[HSE06 on r2SCAN geometries] α-Ga2O3 (R-3c) doped with Nb on 3.12% of the Ga sites (1.3×10²¹ cm⁻³), periodic array of neutral dopants, at the undoped r2SCAN lattice, no spin-orbit coupling (remark: not checked against measurements): Nb character of the CBM = 0.3 %, conduction band edge spin splitting (minority minus majority) = 0.018 eV